Simulation summary

r2SCAN run on rhombohedral Al₂SiSe(011̄2) surface [R32, rhombohedral] finished: surface formation energy = 0.49 J/m2
r²SCAN+rVV10 run on monoclinic CaY₃Sb₄S₁₂ [Pm, monoclinic] finished: average volume per atom = 22.7 Å³ per atom
the study of doping limits (r²SCAN, against HSE06's band edges) run on hexagonal ZnGaZrN₃ [P6₃mc, hexagonal] finished: E_F − E_V at the p-type doping limit = 1.48 eV, E_C − E_F at the n-type doping limit = 0.65 eV, lower of the n-type and p-type doping limits = 0.65 eV
r2SCAN run on Ca2CuGa2P3 [P-6m2] finished: average volume per atom = 20.1 Å³ per atom
r²SCAN+rVV10 run on orthorhombic Rb₅C₆ [C222₁, orthorhombic] finished: formation energy = 0.00 eV/atom
r2SCAN run on rhombohedral Ir₃Pt₅P₃(0001) surface [R3m, rhombohedral] finished: surface formation energy = 1.63 J/m2
HSE06, as a correction to r²SCAN+rVV10 run on triclinic Rb₄MgO₃(11̄1) surface [P1̄, triclinic] (remark: about 0.7 eV more on a face of like energy) finished: IP (HSE06, most stable facet) = 1.42 eV, HSE06 electron affinity = -2.16 eV
r2SCAN run on rhombohedral magnesium zirconium trioxide (MgZrO₃) [R3̄, rhombohedral] finished: formation energy = -3.36 eV/atom
r²SCANh run on triclinic AgBi₁₂In₁₉O₄₈ [P1̄, triclinic] finished: theoretical band-gap energy = 2.00 eV
HSE06+D3 run on tetragonal CuGaGe₂P₄ [I4̄2m, tetragonal] finished: theoretical E_g^dir = 1.06 eV, theoretical fundamental gap including spin–orbit effects = 0.82 eV, mass density = 4.45 g/cm3, energy relative to competing phases = 18 meV atom⁻¹
r2SCAN run on orthorhombic cupric molybdate (CuMoO₄) [Cmcm, orthorhombic] finished: magnetization M = 0.00 μ_B/atom
r2SCAN run on Zr3Ge2O10 [I41/a] finished: modulus of rigidity (G) = 85 GPa, Young modulus = 226 GPa
r2SCAN run on NbVAl2Si2 [C2] finished: magnetization M = 0.00 μ_B/atom
HSE06 run on ScAlV2O6 [R3] finished: average volume per atom = 10.0 Å³ per atom
LDA run on hexagonal Sc₆RuTe₂ [P6̄2m, hexagonal] finished: modulus of rigidity (G) = 40 GPa, Young modulus = 103 GPa
r2SCAN run on monoclinic LaSc(BO₃)₂ [P2₁, monoclinic] finished: high-frequency dielectric constant ε_∞ = 3.70, lowest optical phonon frequency at Γ = 64 cm-1, highest zone-centre vibrational frequency including the LO shift = 1449 cm-1
r2SCAN run on monoclinic SrNd₂Ga₂O₇ [Cc, monoclinic] finished: average volume per atom = 12.5 Å³ per atom
RPA, on RPBE's structures run on PaPdGa4Sn [Pmm2], (001) surface finished: RPA adsorption energy of CO = -0.67 eV
r2SCAN run on NaHfOBr3 [Cmmm] finished: average volume per atom = 27.1 Å³ per atom
the study of a defect (r²SCAN, against HSE06's band edges) run on monoclinic CaNdAlTiO₆ [Pc, monoclinic], point defect Cuᵢ finished: ΔE_f of the defect at midgap under optimal growth conditions for its formation = 3.99 eV, copper interstitial defect formation energy relative to the pure element, with the Fermi level at midgap = 3.99 eV
r2SCAN run on trigonal SrCuZnGaS₄ [P3₁, trigonal] finished: bulk modulus K = 63 GPa
r2SCAN run on monoclinic Na₂Si₆O₁₃ [P2₁, monoclinic] finished: magnetization M = 0.00 μ_B/atom
r²SCAN+rVV10 run on triclinic PbTiI₆ [P1̄, triclinic] finished: bulk modulus K = 18 GPa
r²SCAN+U run on tetragonal magnesium aluminium oxide (MgAl₂O₄) [P4₁22, tetragonal] finished: magnetization M = 0.00 μ_B/atom